Computed values

a vacancy of O at the 180° domain wall on (010) in polar orthorhombic (Pca21) HfO2, with the tetragonal pattern reversed and the polar layers in register, which is locally Pbca, charge +1, defect at (0.25, 0.25, 0.25) of the non-polar parent's cell, 4-fold O site, one defect per 53 Å² of wall | HSE06 on r2SCAN+rVV10 geometries (remark: not checked against measurements; uncorrected for its images' field, which can attract the wall) | energy of attraction between the defect and the domain wall (negative if they repel) -0.003 eV | absolute value of the defect energy difference between the two domains 0.001 eV
AlN (wurtzite), Gd content 8.33% of cation sites, zero stress, one Al$_{44}$Gd$_4$N$_{48}$ special quasirandom structure (SQS), single-domain | DFT (PBEsol) (remark: the same calculation in r2SCAN+rVV10 missed its lab check) | piezoelectric charge coefficient (d33) 8.1 pm/V | piezoelectric charge coefficient (d31) -3.4 pm/V | piezoelectric charge coefficient (d15) -3.7 pm/V | clamped-film piezoelectric coefficient d33,f along c 5.56 pm/V